Computed values

rev-vdW-DF2 gives an ordered monolayer of the alcohol C4H10O (R-OH → RO* + H*, R = butyl, H* on a surface anion) on pristine anatase TiO₂(101) (coverage 2.58 molecules nm⁻², 1 per surface cell) (remark: protons moved, so the layer isn't quite the equation's product) a number of gauche defects in the tails of 0 per cell, an average number of molecule–surface bonds of 1 per molecule and an O(molecule)–Ti(surface) bond length of 2.24 angstrom.
rev-vdW-DF2 gives an ordered monolayer of the phosphonic acid C10H6F17O3P (R-PO(OH)2 → RPO3H* + ½ H2, R = 1H,1H,2H,2H-perfluorodecyl) on (100) face of bare copper (coverage 2.25 molecules nm⁻², 1 per surface cell) a number of gauche defects in the tails of 0 per cell, an average number of molecule–surface bonds of 4 per molecule and an average O–Cu bond length (molecule–surface) of 2.15 angstrom.
rev-vdW-DF2 gives an ordered monolayer of the phosphonic acid C18H39O3P (R-PO(OH)2 → RPO3H* + ½ H2, R = octadecyl) on (110) face of bare molybdenum (coverage 4.09 molecules nm⁻², 2 per surface cell) a number of gauche defects in the tails of 0 per cell, an average number of molecule–surface bonds of 3.5 per molecule and an average O–Mo bond length (molecule–surface) of 2.33 angstrom.
rev-vdW-DF2 predicts that an ordered monolayer of the phosphonic acid C4H11O3P (R-PO(OH)2 → RPO3* + H2, R = butyl) on bare Co(0001) (3.81 molecules per nm², 1 per cell) has a number of gauche defects in the tails of 0 per cell, an average number of molecule–surface bonds of 3 per molecule and an average O–Co bond length (molecule–surface) of 1.91 angstrom.
rev-vdW-DF2 gives an ordered monolayer of the alcohol C12H26O (R-OH → RO* + ½ H2, R = dodecyl) on (110) face of bare tungsten (coverage 4.04 molecules nm⁻², 2 per surface cell) a number of gauche defects in the tails of 0 per cell, an average number of molecule–surface bonds of 3 per molecule and an average O–W bond length (molecule–surface) of 2.21 angstrom.
rev-vdW-DF2 gives an ordered monolayer of the carboxylic acid C12H24O3 (R-COOH → RCOO* + H*, R = 11-hydroxyundecyl, H* on a surface anion) on bare (111) surface of Cu₂O (coverage 4.84 molecules nm⁻², 3 per surface cell) (remark: a non-stoichiometric surface may be more stable; not every molecule is bonded to the surface; protons moved, so the layer isn't quite the equation's product; includes a rearrangement of the surface) a number of gauche defects in the tails of 0 per cell, an average number of molecule–surface bonds of 1 per molecule and an average O–Cu bond length (molecule–surface) of 2.05 angstrom.
rev-vdW-DF2 gives an ordered monolayer of the carboxylic acid C12H24O2 (R-COOH → RCOO* + H*, R = undecyl, H* on a surface anion) on clean monoclinic HfO₂(1̄11) (coverage 2.29 molecules nm⁻², 1 per surface cell) a number of gauche defects in the tails of 0 per cell, an average number of molecule–surface bonds of 2 per molecule and an average O–Hf bond length (molecule–surface) of 2.20 angstrom.
rev-vdW-DF2 gives an ordered monolayer of the alkyne C6H10 (R-C≡CH → RCC* + ½ H2, R = butyl) on (0001) face of bare ruthenium (coverage 3.97 molecules nm⁻², 1 per surface cell) a number of gauche defects in the tails of 0 per cell, an average number of molecule–surface bonds of 6 per molecule and an average C–Ru bond length (molecule–surface) of 2.17 angstrom.